Simulation summary

According to r²SCAN+rVV10, FrAlPo2 (#15) has an electron DOS mass mde of 0.58 m₀, an effective density of states in the conduction band at 300 K of 1.1e+19 cm⁻³, an E_CB2 − E_CB1 of 0.47 eV, a valence-band hole effective mass of 0.84 m₀, a density of states effective mass of holes of 1.3 m₀ and an effective density of states in the valence band at 300 K of 3.7e+19 cm⁻³.